[hybrid DFT (HSE06)] Zn4SSeTe2 [Cm, monoclinic], ε_[010] = +1.5%, uniaxial (remark: without LO-TO splitting): highest zone-center phonon frequency = 292 cm-1
[PET-OMAD-S (machine-learned potential)] Ga2Al3P3Sb2 [Imm2, orthorhombic] (remark: without LO-TO splitting): highest zone-center phonon frequency = 419 cm-1
[MACE-MPA-0 (machine-learned potential)] vanadium thallium fluoride (VTl2F4) [I4/mmm, tetragonal] (remark: doubtful: it relaxed to a cell whose proportions differ from the given one's by over 8%; without LO-TO splitting): highest zone-center phonon frequency = 438 cm-1
[DFT (r2SCAN)] Ba3SiSe5 [I4/mcm, tetragonal] (remark: without LO-TO splitting): highest zone-center phonon frequency = 440 cm-1
[hybrid DFT (HSE06)] MoTiCN [R3m, rhombohedral], at p = 7.5 GPa (remark: without LO-TO splitting): highest zone-center phonon frequency = 725 cm-1
[PET-OMat-S+D3(BJ) (machine-learned potential)] zinc lead phosphide (ZnPbP2) [I-42d, tetragonal] (remark: without LO-TO splitting): highest zone-center phonon frequency = 344 cm-1
[rVV10] Bi4Sb2S3 [P-3m1, trigonal] (remark: without LO-TO splitting): highest zone-center phonon frequency = 206 cm-1
[r²SCAN+rVV10] SnPt4S3Se7 [P3m1, trigonal] (remark: without LO-TO splitting): highest zone-center phonon frequency = 318 cm-1